First-principles data

Ti2CO (space group R-3m) by PBEsol -> energy of formation -1.87 eV per atom
brucite (MgH2O2) by r2SCAN+D3(BJ) -> energy of formation -1.93 eV per atom [experiment: formation enthalpy = -924.54 kJ/mol (298.15 K)]
HfPb2Si3N8 (space group C2) by PBE (remark: doubtful: it includes the strain energy of another functional's geometry) -> energy of formation -0.25 eV per atom
ScAl5N6 (space group P31m) by LDA -> energy of formation -1.80 eV per atom
PbCdSSe (space group R3m) by BLYP (remark: doubtful: it includes the strain energy of another functional's geometry) -> energy of formation -0.60 eV per atom
Ni2MnFe (space group P4/mmm) by PBE (remark: doubtful) -> energy of formation -0.02 eV per atom
GeSnSi2O8 (space group P3) by PBE+D3 (remark: doubtful: it includes the strain energy of another functional's geometry) -> energy of formation -2.10 eV per atom
SbI3Cl2F6 (space group P-1) by PBE+D3(BJ) -> energy of formation -1.39 eV per atom